First-principles data

Calculations on the reaction CCTBA → C12H9Co2O6* + H* (by C-H scission; CCTBA = dicobalt hexacarbonyl tert-butylacetylene) on clean Ru(0001) (surface cell area 1.01 nm²) with RPBE//r2SCAN+rVV10 (remark: r2SCAN+rVV10 missed its lab check on barriers) yield a transition-state energy (relative to the separated reactants) of -2.25 eV. With r2SCAN+rVV10, we obtain for the reaction Si-O + H2O → Si-OH + H-O of one molecule with one Si-O bond in Na₂Si₂O₅ (amorphous) (single representative site, bond length 1.58 Å, nearest neighbors 4 O for the attacked Si and 1 Si and 3 Na for the leaving O, whose other bonds lie at 92°, 108° and 132° to the breaking bond) (remark: barely checked against measurements; a learned potential made the glass; other bonds change too; probably about 0.2 eV too low, to judge by coupled cluster on molecules; the search is unsure in glasses with a metal; the attacked bond doesn't fully break) a transition-state energy (relative to the free gas and the empty glass) of 0.97 eV. Calculations on the reaction [C4H9O3P]H* + HfCl4 → [C4H9O3P]HfCl3* + HCl at a full inhibitor layer of butylphosphonic acid (bound by BuPO3H2 + OH* → PC4H10O3* + H2O; 3.4 per nm²) on amorphous SiO2 with 4.1 OH per nm² (1.45 nm² cell) with rev-vdW-DF2//r2SCAN+rVV10 (remark: not checked against measurements; an unconfirmed saddle; one patch of a glass that a learned potential made; the slab has a lower form) yield a transition-state energy (relative to the separated reactants) of -0.84 eV and an activation barrier (from the adsorbed state) of 0.78 eV. With rev-vdW-DF2//r2SCAN+rVV10, we obtain for the reaction MoOF4 → MoOF3* + F* at a full inhibitor layer of acetylacetone (enol) (bound by Hacac + OH* → C5H7O2* + H2O; 3.6 per nm²), less one molecule per cell, on amorphous Al2O3 with 7.2 OH per nm² (1.11 nm² cell) (remark: not checked against measurements; from a constrained structure, not a true saddle; one patch of a glass that a learned potential made; the slab has a lower form; the true top may be higher) a transition-state energy (relative to the separated reactants) of -0.68 eV, an activation barrier (from the adsorbed state) of 0.30 eV and a shift of the transition-state energy by the inhibitor (inhibited less uninhibited surface, each at its best site) of -0.24 eV. With ωB97M-V//r2SCAN+rVV10, we obtain for the reaction [C5HF6O2]* + HfCl4 → Cl* + [C5HF6O2]HfCl3 at a full inhibitor layer of hexafluoroacetylacetone (enol) (bound by Hhfac + NH2* → C5HO2F6* + NH3; 1.7 per nm²), less one molecule per cell, on amorphous Si₃N₄ with 4.3×10¹⁴ cm⁻² NH₂ and 4.3×10¹⁴ cm⁻² NH (surface cell area 1.16 nm²) (remark: not checked against measurements; from a constrained structure, not a true saddle; its edge-sharing tetrahedra may be unusually reactive; one patch of a glass that a learned potential made; other bonds change too; the slab has a lower form) a transition-state energy (relative to the separated reactants) of 0.11 eV and an activation barrier (from the adsorbed state) of 2.20 eV. Calculations on the reaction [C5H7O2]* + Hf(NEtMe)4 → NEtMe* + [C5H7O2]Hf(NEtMe)3* (Hf(NEtMe)4 = tetrakis(ethylmethylamido)hafnium) at a full inhibitor layer of acetylacetone (enol) (bound by Hacac → C5H7O2* + ½ H2; 2.7 per nm²) on clean Cu(111) (surface cell area 1.48 nm²) with optB88-vdW//r2SCAN+rVV10 (remark: not checked against measurements; from a constrained structure, not a true saddle) yield a transition-state energy (relative to the separated reactants) of -0.45 eV and an activation barrier (from the adsorbed state) of 0.95 eV. Calculations on the reaction [I]* + HfCl4 → Cl* + [I]HfCl3* at a full inhibitor layer of iodoethane (bound by EtI → C2H5* + I*; 1.7 per nm²), less one molecule per cell, on amorphous HfO₂ with 6.7 OH/nm² (surface cell area 1.19 nm²) with optB88-vdW//r2SCAN+rVV10 (remark: not checked against measurements; one patch of a glass that a learned potential made) yield a transition-state energy (relative to the separated reactants) of -0.35 eV, an activation barrier (from the adsorbed state) of 1.99 eV and a reaction energy (from the separated reactants to the separated products) of 0.16 eV. Calculations on the reaction [C6H5N]H* + ZnEt2 → [C6H5N]ZnEt* + C2H6 (ZnEt2 = diethylzinc) at a full inhibitor layer of aniline (bound by aniline → C6H6N* + ½ H2; 2.6 per nm²) on clean Mo(110) (surface cell area 1.54 nm²) with optB88-vdW//r2SCAN+rVV10 (remark: not checked against measurements) yield a transition-state energy (relative to the separated reactants) of 0.91 eV and a reaction energy (from the separated reactants to the separated products) of -0.91 eV.